formula; symmetry; system; theory; calculated band gap [eV]
Mg3CTe; Pm-3m; -1.6% biaxial strain in the (001) plane; PBE0@PBE; 1.89